Calculated properties

Compound, Symmetry, System, Method, Remark, Substitutional energy [eV]
ZnBa₂O₃, "C2/c, monoclinic", "iron-for-zinc substitution (Fe_Zn), 1 in every 4 substituted", r2SCAN meta-GGA, -, 0.73
CuZr₄Mg, "P4/mmm, tetragonal", "gold-for-magnesium substitution (Au_Mg), 1 in every 4 substituted", r2SCAN meta-GGA, -, -1.14
IrCa₄O₆, "R3̄c, rhombohedral", "barium-for-calcium substitution (Ba_Ca) (6-fold site), 1 in every 16 substituted", MACE-MPA-0 (machine-learned potential), -, 2.35
Sn₃Ti₂S₆Se₄, "P3m1, trigonal", "bismuth-for-selenium substitution (Bi_Se) (site 1 of 4), 1 in every 12 substituted", r2SCAN+D3(BJ), doubtful: a label or description may not fit the structure that was computed, 1.69
cubic hafnium(IV) nitride, "I4̄3d, cubic", "magnesium-for-hafnium substitution (Mg_Hf), 1 in every 24 substituted", r2SCAN+rVV10, -, 4.69
Zn₃Hg₂S₃Se₂, "R3m, rhombohedral", "bromine-for-selenium substitution (Br_Se) (site 1 of 2), 1 in every 8 substituted", DFT-LDA, doubtful: it includes the strain energy of another functional's geometry, 0.08
AlN (aluminum nitride), "R3m, rhombohedral", "phosphorus-for-nitrogen substitution (P_N) (site 2 of 5), 1 in every 35 substituted", r2SCAN meta-GGA, -, 4.34
ZnCaBaSe₃, "Cmcm, orthorhombic", "strontium-for-barium substitution (Sr_Ba), 1 in every 6 substituted", DFT (PBEsol), -, 0.30
ZnNa₂Ge₂Se₆, "Fmmm, orthorhombic", "phosphorus-for-selenium substitution (P_Se) (2-fold site), 1 in every 24 substituted", HSE06 hybrid DFT, -, 1.83
Sc₄C₂Bi, "R3̄m, rhombohedral", "cadmium-for-bismuth substitution (Cd_Bi), 1 in every 4 substituted", r2SCAN+SOC, doubtful: it includes the strain energy of another functional's geometry, 0.61
Ru₂Ca₂O₇, "I4₁/amd, tetragonal", "palladium-for-ruthenium substitution (Pd_Ru), 1 in every 8 substituted", DFT (PBEsol), -, 1.95
D03 Fe₃Ge, -, "cobalt-for-germanium substitution (Co_Ge), 1 in every 8 substituted", r2SCAN meta-GGA, -, -0.52
Sc₂H₂ClBr₃, "P3m1, trigonal", "selenium-for-bromine substitution (Se_Br) (site 3 of 3), 1 in every 12 substituted", MACE-MPA-0+D3(BJ) (machine-learned potential), -, 1.53
Ni₃Mg₂As, "R3̄m, rhombohedral", "zinc-for-nickel substitution (Zn_Ni), 1 in every 12 substituted", r2SCAN+rVV10, -, 0.48
GaZnAg₂Ca₄, "R3̄m, rhombohedral", "gold-for-silver substitution (Au_Ag), 1 in every 8 substituted", r2SCAN meta-GGA, -, -1.07
beta-ZnP2, P21/c, "Be substituting for P (site 1 of 4), 1 in 32", PET-OMat-S (machine-learned potential), -, 1.32
ω-tungsten diboride, -, "gold-for-tungsten substitution (Au_W), 1 in every 16 substituted", PET-OMat-S (machine-learned potential), -, 3.74
AuRu₂Y₃, "P4/mmm, tetragonal", "copper-for-gold substitution (Cu_Au), 1 in every 4 substituted", r2SCAN+SOC, -, 1.43
AgTi₂, "I4/mmm, tetragonal", "silicon-for-titanium substitution (Si_Ti), 1 in every 18 substituted", DFT (PBEsol), -, -0.82
WIrO4, Cmmm, "Cr substituting for W, 1 in 4", optB88-vdW, doubtful: it includes the strain energy of another functional's geometry, -0.36
PtAg3, Pm-3m, "Al substituting for Pt, 1 in 8", r2SCAN meta-GGA, -, -0.30
1T-hafnium ditelluride, "P3̄m1, trigonal", "cadmium-for-hafnium substitution (Cd_Hf), 1 in every 9 substituted", optPBE-vdW, -, 2.67
Mo₃TaGe₄Si₄, "Pm, monoclinic", "aluminum-for-silicon substitution (Al_Si) (next to 3 Ge, 3 Mo, 2 Si and 2 Ta), 1 in every 8 substituted", r2SCAN+rVV10, -, 0.66
InBi₃Se₆, "Cm, monoclinic", "silicon-for-bismuth substitution (Si_Bi) (site 2 of 3), 1 in every 9 substituted", SevenNet-0+D3(BJ) (machine-learned potential), -, 0.68